Calculated properties

AuZn3 (space group P63/mmc), on the lattice of PdZn3 by GGA-PBEsol -> phonon-limited in-plane resistivity ρ_ab at 300 K 4.695 μΩ cm, c-axis resistivity due to electron-phonon scattering at 300 K 4.720 μΩ cm, λ 0.283, electron mean free path at 300 K 19.88 nm
tetragonal RuTa3W2 (space group P4/mmm, tetragonal) by r²SCAN -> phonon-limited in-plane resistivity ρ_ab at 300 K 9.651 μΩ cm, c-axis resistivity due to electron-phonon scattering at 300 K 12.91 μΩ cm, λ 0.269, electron mean free path at 300 K 13.36 nm
Sr2MgCu (space group P4mm), on the lattice of Sr2MgAg by r²SCAN -> phonon-limited in-plane resistivity ρ_ab at 300 K 25.50 μΩ cm, c-axis resistivity due to electron-phonon scattering at 300 K 21.50 μΩ cm, λ 0.315, electron mean free path at 300 K 9.327 nm
hexagonal Laves phase Be2Mo by GGA-PBEsol -> phonon-limited in-plane resistivity ρ_ab at 300 K 27.84 μΩ cm, c-axis resistivity due to electron-phonon scattering at 300 K 16.15 μΩ cm, λ 0.353, electron mean free path at 300 K 7.112 nm
hexagonal Sc3In (space group P63/mmc) by GGA-PBEsol (remark: doubtful) -> phonon-limited in-plane resistivity ρ_ab at 300 K 109.6 μΩ cm, c-axis resistivity due to electron-phonon scattering at 300 K 119.5 μΩ cm, λ 0.732, electron mean free path at 300 K 1.411 nm
hexagonal CuPdTa (space group P-6m2, hexagonal), using the TaNiCu cell parameters by GGA-PBEsol -> phonon-limited in-plane resistivity ρ_ab at 300 K 14.97 μΩ cm, c-axis resistivity due to electron-phonon scattering at 300 K 10.66 μΩ cm, λ 0.484, electron mean free path at 300 K 6.407 nm
hexagonal Mg3Rh2Sc3 (space group P-62m, hexagonal) by r²SCAN -> phonon-limited in-plane resistivity ρ_ab at 300 K 34.99 μΩ cm, c-axis resistivity due to electron-phonon scattering at 300 K 39.82 μΩ cm, λ 0.421, electron mean free path at 300 K 5.887 nm
tetragonal CNO2Y4 (space group I4/mmm, tetragonal), using the Sc4CNO2 cell parameters by r²SCAN -> phonon-limited in-plane resistivity ρ_ab at 300 K 11.58 μΩ cm, c-axis resistivity due to electron-phonon scattering at 300 K 13.64 μΩ cm, λ 0.291, electron mean free path at 300 K 16.16 nm